Simulation summary

r²SCAN predicts that NiFeP4 in Pc, monoclinic has a calculated direct band gap of 0.74 eV.

HSE06 gives tin(II) chloride fluoride in Pnma, orthorhombic a calculated direct band gap of 4.45 eV.